Calculated properties

## HfGa (space group Pbcm)
r²SCAN results
450 nm reflectance: 47 %
550 nm reflectance: 51 %
633 nm reflectance: 53 %
650 nm reflectance: 53 %

## Au6CuPd (space group P4/mmm, tetragonal)
r²SCAN results
450 nm reflectance: 51 %
550 nm reflectance: 56 %
633 nm reflectance: 63 %
650 nm reflectance: 65 %

## BeNbSi (space group Pnma, orthorhombic)
r²SCAN results
450 nm reflectance: 50 %
550 nm reflectance: 52 %
633 nm reflectance: 53 %
650 nm reflectance: 54 %

## Al3Si2Zr2 (space group C2/m, monoclinic)
r²SCAN results
450 nm reflectance: 52 %
550 nm reflectance: 51 %
633 nm reflectance: 52 %
650 nm reflectance: 53 %